Compound, Symmetry, Case, Functional, Remark, Defect formation energy [eV]
BaIn2Te4, P4/nbm, "neutral Te vacancy, 28-atom cell, from the pure elements", PBEsol, -, 1.6
ScSe2Y, P-3m1, "neutral Sc on the Se site (Sc(Se)), 36 atoms per supercell, pure elements as reference", optB88-vdW, doubtful: it includes the strain energy of another functional's geometry, 6.7
AuGeP2, I-42d, "neutral Ge on the P site (Ge(P)), 32 atoms per supercell, pure elements as reference", PET-OMat-S (machine-learned potential), -, 0.3
Al4PtRu3, R-3m, "neutral Al on the Ru site (Al(Ru)) (8-fold site), 32 atoms per supercell, pure elements as reference", PBEsol, -, 0.7
CdZn3S3Se, Pmm2, "neutral S vacancy (site 2 of 3), 32-atom cell, from the pure elements", HSE06, doubtful: it includes the strain energy of another functional's geometry, 3.0
SnSi5, P3m1, "neutral Si-on-Sn antisite (site 1 of 2), 36-atom cell, Sn-rich", PET-MAD-S 1.6 (machine-learned potential), -, -0.8
CuMgO4Pd, Imma, "neutral vacancy on the Pd sublattice (V(Pd)), 28 atoms per supercell, pure elements as reference", PBEsol, -, 4.2
AlC2Ta2Zr3, P3m1, "neutral vacancy on the Zr sublattice (V(Zr)) (site 3 of 3), 32 atoms per supercell, pure elements as reference", PBEsol, -, 4.7
Ge4Nb3Ti3, Amm2, "neutral vacancy on the Ge sublattice (V(Ge)) (site 2 of 3), 40 atoms per supercell, pure elements as reference", r2SCAN, -, 3.0
Mo3Ru, Pm-3n, "neutral vacancy on the Ru sublattice (V(Ru)), 32-atom supercell, Ru-rich conditions", TM, doubtful: it includes the strain energy of another functional's geometry, 3.3
La2LuO9Y3, P3m1, "neutral vacancy on the Y sublattice (V(Y)) (site 2 of 3), 45 atoms per supercell, pure elements as reference", MACE-MPA-0 (machine-learned potential), -, 10.5
AgAsSe4Tl2, P1, "neutral interstitial H atom (H(i)), 32 atoms per supercell, pure elements as reference", MACE-MPA-0 (machine-learned potential), -, 0.2
AgZn5, P-62m, "neutral Zn vacancy (next to 2 Ag and 10 Zn), 36-atom cell, Zn-rich", LDA, doubtful: it includes the strain energy of another functional's geometry, 0.5
AgY4, I4/m, "neutral Y self-interstitial (Y(i)), 25-atom supercell, Ag-rich conditions", PBEsol, -, 2.5
CCoLa, P42/mmc, "neutral vacancy on the Co sublattice (V(Co)), 24 atoms per supercell, pure elements as reference", PBEsol, -, 2.3
S8SnTaW2, P3m1, "neutral vacancy on the W sublattice (V(W)) (site 1 of 2), 36 atoms per supercell, pure elements as reference", r²SCAN+rVV10, -, 5.2
Ca5InSi2, Fmmm, "neutral vacancy on the In sublattice (V(In)), 32 atoms per supercell, pure elements as reference", HSE06, doubtful: it includes the strain energy of another functional's geometry, 1.3
Sr10Si10O, C2/m, "neutral Si vacancy (6-fold site), 42-atom cell, from the pure elements", vdW-DF3-opt2, doubtful: it includes the strain energy of another functional's geometry, 1.6
Ag5Au6Cu, Immm, "neutral vacancy on the Au sublattice (V(Au)) (next to 6 Ag, 4 Au and 2 Cu), 36 atoms per supercell, pure elements as reference", MACE-MPA-0 (machine-learned potential), -, 0.8
Ba3In2O9W, P-3m1, "neutral In on the Ba site (In(Ba)) (site 2 of 2), 45 atoms per supercell, pure elements as reference", HSE06, doubtful: it includes the strain energy of another functional's geometry, 5.0
Ba2CdTe3, Pnma, "neutral vacancy on the Te sublattice (V(Te)) (site 3 of 3), 48 atoms per supercell, pure elements as reference", PBEsol, -, 2.1
CaCu6Mg6, P6/mmm, "neutral Ca on the Mg site (Ca(Mg)) (14-fold site), 39 atoms per supercell, pure elements as reference", r2SCAN, -, 0.3
LaPt2Zn4, P42/mnm, "neutral interstitial Ar atom (Ar(i)), 28 atoms per supercell, pure elements as reference", MS-B86bl, doubtful: it includes the strain energy of another functional's geometry, 5.9
AuGaN2Zr4, P-6m2, "neutral vacancy on the Ga sublattice (V(Ga)), 32 atoms per supercell, pure elements as reference", HSE06, doubtful: it includes the strain energy of another functional's geometry, 3.2